| Crystal | Symmetry | Case | Method | Remark | Activation energy of diffusion at a fixed vacancy concentration [eV] |
|---|---|---|---|---|---|
| Ta2C (tantalum carbide) | No. 164 | vacancy-assisted Mg migration, replacing tantalum, with a tantalum-site vacancy as its partner | RPBE on r²SCAN geometries | the same calculation in r2SCAN missed its lab check | 2.84 |
| MoP (molybdenum phosphide) | No. 187 | vacancy-assisted Ge migration, replacing molybdenum, with a molybdenum-site vacancy as its partner | optB86b-vdW on r²SCAN geometries | the same calculation in r2SCAN missed its lab check; a structure wasn't relaxed in its final electronic state; an upper bound | 3.51 |
| MoN (molybdenum nitride) | No. 62 | vacancy-assisted Ga migration, Mo-site substitution plus Mo vacancy, b < c < a cell convention | RPBE on r²SCAN geometries | the same calculation in r2SCAN missed its lab check; the perfect host can distort, which makes this less sure; a structure wasn't relaxed in its final electronic state | 2.42 |
| Nb2N (niobium nitride) | No. 162 | vacancy-assisted Au migration, replacing niobium, with a niobium-site vacancy as its partner | PBEsol on r²SCAN geometries | the same calculation in r2SCAN missed its lab check | 2.93 |
| NbSi2 | P6222 | Fe migration by the vacancy mechanism, on Nb's site, paired with a vacancy of Nb | RPBE on r²SCAN geometries | the same calculation in r2SCAN missed its lab check; an upper bound | 4.33 |
| Ti2N (titanium nitride) | No. 136 | vacancy-assisted Zn migration, replacing titanium, with a titanium-site vacancy as its partner | optB86b-vdW on r²SCAN geometries | the same calculation in r2SCAN missed its lab check | 1.83 |
| Sc-Al compound ScAl | No. 221 | vacancy-assisted Ge migration, replacing aluminum, with an aluminum-site vacancy as its partner | DFT-r2SCAN | this method missed its lab check; the whole cell distorts, so it may depend on the cell's size; an upper bound | 2.46 |
| TiB2 | P6/mmm | Mg migration by the vacancy mechanism, on Ti's site, paired with a vacancy of Ti | PBEsol on r²SCAN geometries | the same calculation in r2SCAN missed its lab check; may not be converged with the cell's size | 5.99 |
| TaN (tantalum nitride) | No. 189 | vacancy-assisted Ag migration, replacing tantalum, with a tantalum-site vacancy as its partner | PBEsol on r²SCAN geometries | the same calculation in r2SCAN missed its lab check; may not be converged with the cell's size | 4.18 |
| TiC (titanium carbide) | No. 225 | vacancy-assisted Ir migration, replacing carbon, with a carbon-site vacancy as its partner | DFT-r2SCAN | this method missed its lab check | 2.04 |
| Ir-Al compound IrAl | No. 221 | vacancy-assisted Nb migration, replacing iridium, with an iridium-site vacancy as its partner | PBEsol on r²SCAN geometries | the same calculation in r2SCAN missed its lab check; an upper bound | 4.83 |
| Os-Al compound OsAl | No. 221 | vacancy-assisted vanadium migration, V substituting for Os together with an Os vacancy as the initial state, whose lowest-energy solute-vacancy complex places V on an Al site | RPBE on r²SCAN geometries | the same calculation in r2SCAN missed its lab check; an upper bound | 2.20 |